Computed values

With PW91, we obtain for Ba2SnPbO6 (space group P4/mmm) (remark: doubtful) a D(E) averaged from about 0.2 eV below to about 0.2 eV above EF of 0.058 states/eV per atom.
Calculations on FeCoPdNi (space group Pmmm) with r2SCAN meta-GGA yield a D(E) averaged from about 0.2 eV below to about 0.2 eV above EF of 0.586 states/eV per atom, a Fermi velocity averaged over the Fermi surface of 3.936 10⁵ m/s, a spin polarization near the Fermi level of -49.03 % and a largest local magnetic moment (spin contribution) of 3.354 Bohr magnetons.
Calculations on B2 AlSc ((001) biaxial strain, ε∥ = +2.4%, ε⊥ = 0) with DFT (PBEsol) yield a D(E) averaged from about 0.2 eV below to about 0.2 eV above EF of 0.441 states/eV per atom, a Fermi velocity averaged over the Fermi surface of 4.490 10⁵ m/s, a strain-induced change in total energy of 10.29 meV atom⁻¹ and a mean in-plane stress (negative in compression) of 3.647 GPa.
Calculations on NiZnInAs (space group P3m1) (on the lattice of NiZnInSb) with r2SCAN meta-GGA yield a D(E) averaged from about 0.2 eV below to about 0.2 eV above EF of 0.440 states/eV per atom and a Fermi velocity averaged over the Fermi surface of 6.100 10⁵ m/s.
Calculations on Sc2Ni2N3I3 (space group P-6m2) with r2SCAN meta-GGA yield a D(E) averaged from about 0.2 eV below to about 0.2 eV above EF of 0.285 states/eV per atom, a spin polarization near the Fermi level of -0.28 % and a largest local magnetic moment (spin contribution) of 1.467 Bohr magnetons.
Calculations on Cu3CS (space group Pmmm) with DFT-LDA yield a D(E) averaged from about 0.2 eV below to about 0.2 eV above EF of 0.620 states/eV per atom.
With optB88-vdW, we obtain for AlB2-type B2Ta a D(E) averaged from about 0.2 eV below to about 0.2 eV above EF of 0.354 states/eV per atom and a Fermi velocity averaged over the Fermi surface of 8.471 10⁵ m/s.
With DFT (PBE), we obtain for FeMnSn4 (space group No. 97) a D(E) averaged from about 0.2 eV below to about 0.2 eV above EF of 0.618 states/eV per atom, a spin polarization near the Fermi level of -17.74 % and a largest local magnetic moment (spin contribution) of 2.592 Bohr magnetons.
With r2SCAN meta-GGA, we obtain for CuIn2O6Sn (space group No. 187) (under biaxial strain of -0.5% in the (0001) plane) a D(E) averaged from about 0.2 eV below to about 0.2 eV above EF of 0.091 states/eV per atom, a spin polarization near the Fermi level of -53.04 %, a largest local magnetic moment (spin contribution) of 0.726 Bohr magnetons, a strain-induced change in total energy of 0.567 meV atom⁻¹ and a mean in-plane stress (negative in compression) of -1.268 GPa.
Calculations on AlNi (space group No. 166) (under biaxial strain of +4.5% in the (0001) plane) with DFT (PBE) yield a D(E) averaged from about 0.2 eV below to about 0.2 eV above EF of 0.402 states/eV per atom, a Fermi velocity averaged over the Fermi surface of 6.486 10⁵ m/s, a strain-induced change in total energy of 36.17 meV atom⁻¹ and a mean in-plane stress (negative in compression) of 9.505 GPa.
Measurements on unstrained Co2MnSi (L21, Fm-3m) find an ordered moment of 3.6 μB (for Mn). Calculations on Heusler Co2MnSi (applied [110]–[001] shear of +2.25%) with WC yield a D(E) averaged from about 0.2 eV below to about 0.2 eV above EF of 0.302 states/eV per atom, a Fermi velocity averaged over the Fermi surface of 5.134 10⁵ m/s, a spin polarization near the Fermi level of 98.37 % and a largest local magnetic moment (spin contribution) of 2.841 Bohr magnetons.
Calculations on B3P4Sb (space group No. 115) with DFT (PBEsol) yield a D(E) averaged from about 0.2 eV below to about 0.2 eV above EF of 0.195 states/eV per atom.
Calculations on HfNW (space group No. 8) (applied [100]–[001] shear of +1.12%) with DFT (PBE) yield a D(E) averaged from about 0.2 eV below to about 0.2 eV above EF of 0.330 states/eV per atom, a strain-induced change in total energy of 0.834 meV atom⁻¹ and a shearing stress of 1.733 GPa.
Calculations on Cu4KSe3 (space group No. 123) (+2.4% [100] uniaxial strain, lateral dimensions fixed) with DFT (PBEsol) yield a D(E) averaged from about 0.2 eV below to about 0.2 eV above EF of 0.412 states/eV per atom, a strain-induced change in total energy of 2.355 meV atom⁻¹ and a uniaxial normal stress (compression negative) of 1.781 GPa.
With DFT-LDA, we obtain for As2CaZr (space group No. 166) a D(E) averaged from about 0.2 eV below to about 0.2 eV above EF of 0.174 states/eV per atom and a Fermi velocity averaged over the Fermi surface of 6.376 10⁵ m/s.
Calculations on N3Nb2Ta (space group No. 38) with DFT (PBE) yield a D(E) averaged from about 0.2 eV below to about 0.2 eV above EF of 0.084 states/eV per atom.